First-principles data

## interface of AlN with In0.1875Al0.375Ga0.4375N, strained to GaN (0001)
HSE06 + SOC results
conduction band offset of In0.1875Al0.375Ga0.4375N with respect to AlN: -1.48 eV
computed energy gap of AlN: 5.08 eV
computed energy gap of In0.1875Al0.375Ga0.4375N: 3.20 eV

## interface of GaAs0.3125P0.625Sb0.0625 with Al0.75Ga0.25P0.5625Sb0.4375, strained to In0.375Al0.625P (001)
HSE06 + SOC results
conduction band offset of Al0.75Ga0.25P0.5625Sb0.4375 with respect to GaAs0.3125P0.625Sb0.0625: -0.224 eV
valence band offset of GaAs0.3125P0.625Sb0.0625 with respect to Al0.75Ga0.25P0.5625Sb0.4375: -0.227 eV
computed energy gap of GaAs0.3125P0.625Sb0.0625: 1.68 eV
computed energy gap of Al0.75Ga0.25P0.5625Sb0.4375: 1.23 eV

## interface of InxAl1−xP (x = 0.5625) with AlxGa1−xAs (x = 0.375), strained to In0.4375Ga0.5625P (001)
HSE06 + SOC results
conduction band offset of Al0.375Ga0.625As with respect to In0.5625Al0.4375P: 0.111 eV
valence band offset of In0.5625Al0.4375P with respect to Al0.375Ga0.625As: -0.486 eV
computed energy gap of In0.5625Al0.4375P: 2.20 eV
computed energy gap of Al0.375Ga0.625As: 1.83 eV

## PbZr0.25Ti0.75O3/KNbO3 on KNbO3(001)
a dielectric-dependent hybrid + SOC results
remark: this method failed a lab check: barrier for electrons
conduction band offset of KNbO3 with respect to PbZr0.25Ti0.75O3: -0.390 eV

## interface of β-(AlxIn1−x)2O3 (x = 0.75) with β-Al0.25In0.5Ga1.25O3, strained to β-Ga2O3 (010)
a dielectric-dependent hybrid + SOC results
conduction band offset of β-Al0.25In0.5Ga1.25O3 with respect to β-Al1.5In0.5O3: -1.12 eV
computed energy gap of β-Al1.5In0.5O3: 6.08 eV
computed energy gap of β-Al0.25In0.5Ga1.25O3: 4.58 eV

## interface of β-Ga2O3 with β-AlInxGa1−xO3 (x = 0.5), strained to β-AlIn0.5Ga0.5O3 (010)
a dielectric-dependent hybrid + SOC results
conduction band offset of β-AlIn0.5Ga0.5O3 with respect to β-Ga2O3: 0.122 eV
computed energy gap of β-Ga2O3: 4.93 eV
computed energy gap of β-AlIn0.5Ga0.5O3: 5.14 eV

## interface of SrGeO3 with BiGaO3, strained to SrTiO3 (001)
a dielectric-dependent hybrid + SOC results
remark: this method failed a lab check: barrier for electrons
conduction band offset of BiGaO3 with respect to SrGeO3: 1.99 eV

## interface of GaAs1−xPx (x = 0.625) with GaAs, strained to GaAs (110)
HSE06 + SOC results
conduction band offset of GaAs with respect to GaAs0.375P0.625: -0.189 eV
valence band offset of GaAs0.375P0.625 with respect to GaAs: -0.197 eV
computed energy gap of GaAs0.375P0.625: 1.69 eV
computed energy gap of GaAs: 1.30 eV

## Hg0.25Cd0.6875Mg0.0625Te/In0.75Al0.25Sb on InSb(110)
HSE06 + SOC results
remark: this method failed a lab check: barrier for electrons
conduction band offset of In0.75Al0.25Sb with respect to Hg0.25Cd0.6875Mg0.0625Te: -0.0585 eV

## interface of Al0.6875Ga0.3125P0.0625Sb0.9375 with GaSb, strained to GaSb (001)
HSE06 + SOC results
conduction band offset of GaSb with respect to Al0.6875Ga0.3125P0.0625Sb0.9375: -0.434 eV
valence band offset of Al0.6875Ga0.3125P0.0625Sb0.9375 with respect to GaSb: -0.346 eV
computed energy gap of Al0.6875Ga0.3125P0.0625Sb0.9375: 1.37 eV
computed energy gap of GaSb: 0.589 eV

## interface of In0.5625Ga0.4375As0.75P0.25 with InxAl1−xAs (x = 0.5), strained to InP (001)
HSE06 + SOC results
conduction band offset of In0.5Al0.5As with respect to In0.5625Ga0.4375As0.75P0.25: 0.419 eV
valence band offset of In0.5625Ga0.4375As0.75P0.25 with respect to In0.5Al0.5As: 0.211 eV
computed energy gap of In0.5625Ga0.4375As0.75P0.25: 0.799 eV
computed energy gap of In0.5Al0.5As: 1.43 eV

## interface of CdS with CdxMg1−xS (x = 0.1875), strained to Cd0.5Mg0.5S (001)
HSE06 + SOC results
conduction band offset of Cd0.1875Mg0.8125S with respect to CdS: 1.08 eV
valence band offset of CdS with respect to Cd0.1875Mg0.8125S: 0.677 eV
computed energy gap of CdS: 2.08 eV
computed energy gap of Cd0.1875Mg0.8125S: 3.84 eV

## interface of AgTaO3 with KxNa1−xSbO3 (x = 0.5), strained to GdScO3 (001)
a dielectric-dependent hybrid + SOC results
remark: this method failed a lab check: barrier for electrons
conduction band offset of K0.5Na0.5SbO3 with respect to AgTaO3: -2.08 eV

## interface of ZnxCd1−xSe (x = 0.125) with Cd0.375Mg0.625Se0.875Te0.125, strained to Zn0.25Cd0.75Se (001)
HSE06 + SOC results
conduction band offset of Cd0.375Mg0.625Se0.875Te0.125 with respect to Zn0.125Cd0.875Se: 0.696 eV
valence band offset of Zn0.125Cd0.875Se with respect to Cd0.375Mg0.625Se0.875Te0.125: 0.0951 eV
computed energy gap of Zn0.125Cd0.875Se: 1.44 eV
computed energy gap of Cd0.375Mg0.625Se0.875Te0.125: 2.23 eV

## interface of Si1−xSnx (x = 0.09375) with Ge, strained to Si0.21875Ge0.78125 (110)
HSE06 + SOC results
conduction band offset of Ge with respect to Si0.90625Sn0.09375: 0.331 eV
valence band offset of Si0.90625Sn0.09375 with respect to Ge: -0.529 eV
computed energy gap of Si0.90625Sn0.09375: 0.851 eV
computed energy gap of Ge: 0.654 eV

## β-Al0.25Ga1.75O3/β-Al1.5Ga0.5O3 on β-Al0.25Ga1.75O3(010)
a dielectric-dependent hybrid + SOC results
conduction band offset of β-Al1.5Ga0.5O3 with respect to β-Al0.25Ga1.75O3: 1.22 eV
computed energy gap of β-Al0.25Ga1.75O3: 5.31 eV
computed energy gap of β-Al1.5Ga0.5O3: 6.71 eV

## interface of InxAl1−xP (x = 0.75) with InxAl1−xAs (x = 0.3125), strained to GaAs (110)
HSE06 + SOC results
conduction band offset of In0.3125Al0.6875As with respect to In0.75Al0.25P: -0.101 eV
valence band offset of In0.75Al0.25P with respect to In0.3125Al0.6875As: -0.270 eV
computed energy gap of In0.75Al0.25P: 1.93 eV
computed energy gap of In0.3125Al0.6875As: 1.56 eV

## interface of In0.3125Al0.1875Ga0.5As with In0.5Al0.5As0.5625P0.4375, strained to InP (001)
HSE06 + SOC results
conduction band offset of In0.5Al0.5As0.5625P0.4375 with respect to In0.3125Al0.1875Ga0.5As: 0.426 eV
valence band offset of In0.3125Al0.1875Ga0.5As with respect to In0.5Al0.5As0.5625P0.4375: 0.334 eV
computed energy gap of In0.3125Al0.1875Ga0.5As: 0.961 eV
computed energy gap of In0.5Al0.5As0.5625P0.4375: 1.72 eV

## CdS0.125Se0.875/CdS on ZnSe0.25Te0.75(001)
HSE06 + SOC results
conduction band offset of CdS with respect to CdS0.125Se0.875: 0.121 eV
valence band offset of CdS0.125Se0.875 with respect to CdS: 0.471 eV
computed energy gap of CdS0.125Se0.875: 1.41 eV
computed energy gap of CdS: 2.01 eV

## interface of In0.75Al0.25As0.5P0.5 with In0.8125Al0.1875As0.6875P0.3125, strained to In0.75Al0.25As (001)
HSE06 + SOC results
conduction band offset of In0.8125Al0.1875As0.6875P0.3125 with respect to In0.75Al0.25As0.5P0.5: -0.169 eV
valence band offset of In0.75Al0.25As0.5P0.5 with respect to In0.8125Al0.1875As0.6875P0.3125: -0.0751 eV
computed energy gap of In0.75Al0.25As0.5P0.5: 1.21 eV
computed energy gap of In0.8125Al0.1875As0.6875P0.3125: 0.966 eV

## interface of In0.3125Al0.25Ga0.4375P with In0.5Al0.1875Ga0.3125P, strained to GaAs (001)
HSE06 + SOC results
conduction band offset of In0.5Al0.1875Ga0.3125P with respect to In0.3125Al0.25Ga0.4375P: 0.0844 eV
valence band offset of In0.3125Al0.25Ga0.4375P with respect to In0.5Al0.1875Ga0.3125P: 0.0320 eV
computed energy gap of In0.3125Al0.25Ga0.4375P: 2.04 eV
computed energy gap of In0.5Al0.1875Ga0.3125P: 2.16 eV

## interface of MgSe with MgSe1−xTex (x = 0.25), strained to InP (001)
HSE06 + SOC results
conduction band offset of MgSe0.75Te0.25 with respect to MgSe: 0.0641 eV
valence band offset of MgSe with respect to MgSe0.75Te0.25: -0.752 eV
computed energy gap of MgSe: 3.52 eV
computed energy gap of MgSe0.75Te0.25: 2.84 eV

## interface of InxAl1−xAs (x = 0.875) with InAs1−xPx (x = 0.5625), strained to InAs0.4375P0.5625 (001)
HSE06 + SOC results
conduction band offset of InAs0.4375P0.5625 with respect to In0.875Al0.125As: 0.0908 eV
valence band offset of In0.875Al0.125As with respect to InAs0.4375P0.5625: 0.202 eV
computed energy gap of In0.875Al0.125As: 0.583 eV
computed energy gap of InAs0.4375P0.5625: 0.876 eV

## InP/In0.0625Al0.9375As on InP(001)
HSE06 + SOC results
conduction band offset of In0.0625Al0.9375As with respect to InP: 0.376 eV
valence band offset of InP with respect to In0.0625Al0.9375As: -0.101 eV
computed energy gap of InP: 1.38 eV
computed energy gap of In0.0625Al0.9375As: 1.66 eV

## interface of AlAs1−xPx (x = 0.8125) with AlxGa1−xAs (x = 0.5625), strained to AlAs0.8125P0.1875 (001)
HSE06 + SOC results
conduction band offset of Al0.5625Ga0.4375As with respect to AlAs0.1875P0.8125: 0.589 eV
valence band offset of AlAs0.1875P0.8125 with respect to Al0.5625Ga0.4375As: -0.571 eV
computed energy gap of AlAs0.1875P0.8125: 1.90 eV
computed energy gap of Al0.5625Ga0.4375As: 1.92 eV

## interface of Al0.25Ga0.75As0.1875Sb0.8125 with InAs, strained to AlSb (001)
HSE06 + SOC results
conduction band offset of InAs with respect to Al0.25Ga0.75As0.1875Sb0.8125: -0.843 eV
valence band offset of Al0.25Ga0.75As0.1875Sb0.8125 with respect to InAs: 0.410 eV
computed energy gap of Al0.25Ga0.75As0.1875Sb0.8125: 0.608 eV
computed energy gap of InAs: 0.175 eV

## interface of AlAs1−xSbx (x = 0.6875) with GaSb, strained to In0.875Ga0.125As (001)
HSE06 + SOC results
conduction band offset of GaSb with respect to AlAs0.3125Sb0.6875: -0.173 eV
valence band offset of AlAs0.3125Sb0.6875 with respect to GaSb: -0.636 eV
computed energy gap of AlAs0.3125Sb0.6875: 1.47 eV
computed energy gap of GaSb: 0.656 eV

## In0.1875Al0.75Ga0.0625As/AlAs0.9375P0.0625 on GaAs(001)
HSE06 + SOC results
conduction band offset of AlAs0.9375P0.0625 with respect to In0.1875Al0.75Ga0.0625As: -0.102 eV
valence band offset of In0.1875Al0.75Ga0.0625As with respect to AlAs0.9375P0.0625: 0.248 eV
computed energy gap of In0.1875Al0.75Ga0.0625As: 1.84 eV
computed energy gap of AlAs0.9375P0.0625: 1.99 eV

## In0.4375Ga0.5625As/In0.4375Al0.5625As0.375P0.625 on In0.375Al0.625As(001)
HSE06 + SOC results
conduction band offset of In0.4375Al0.5625As0.375P0.625 with respect to In0.4375Ga0.5625As: 0.621 eV
valence band offset of In0.4375Ga0.5625As with respect to In0.4375Al0.5625As0.375P0.625: 0.511 eV
computed energy gap of In0.4375Ga0.5625As: 0.719 eV
computed energy gap of In0.4375Al0.5625As0.375P0.625: 1.85 eV

## Sr0.5Pb0.5Zr0.75Sn0.25O3/Ba0.5Sr0.5HfO3 on SrHf0.75Ti0.25O3(001)
a dielectric-dependent hybrid + SOC results
remark: this method failed a lab check: barrier for electrons
conduction band offset of Ba0.5Sr0.5HfO3 with respect to Sr0.5Pb0.5Zr0.75Sn0.25O3: 0.607 eV

## interface of AlxGa1−xP (x = 0.5) with Al0.5Ga0.5P0.9375Sb0.0625, strained to GaP (001)
HSE06 + SOC results
conduction band offset of Al0.5Ga0.5P0.9375Sb0.0625 with respect to Al0.5Ga0.5P: -0.0304 eV
valence band offset of Al0.5Ga0.5P with respect to Al0.5Ga0.5P0.9375Sb0.0625: -0.349 eV
computed energy gap of Al0.5Ga0.5P: 2.21 eV
computed energy gap of Al0.5Ga0.5P0.9375Sb0.0625: 1.83 eV

## interface of Ge with Si1−xGex (x = 0.0625), strained to Ge (001)
HSE06 + SOC results
conduction band offset of Si0.9375Ge0.0625 with respect to Ge: -0.726 eV
valence band offset of Ge with respect to Si0.9375Ge0.0625: 0.479 eV
computed energy gap of Ge: 0.716 eV
computed energy gap of Si0.9375Ge0.0625: 0.468 eV